DFT results

* H interstitial defect in a-In-Ga-Sn-Zn-O (In:Ga:Sn:Zn = 2:1:1:2 at.), EF at the CBM, referenced to ½H2: HISS (remark: a learned potential made the glass; not checked against measurements) site-to-site standard deviation of the formation energy in charge state +1 0.28 eV, width (standard deviation) of the distribution of formation energies over sites for charge -1 (hydride centers only at -1) 0.35 eV
* F_O in amorphous In-Ga-Zn-O (In:Ga:Zn = 5:1:3), Fermi level at Ec, μ referenced to ½E[F2] and ½E[O2]: DD-PBE0 (remark: a learned potential made the glass; not checked against measurements; some sites trap no further electrons) site-to-site standard deviation of the formation energy in charge state +1 0.37 eV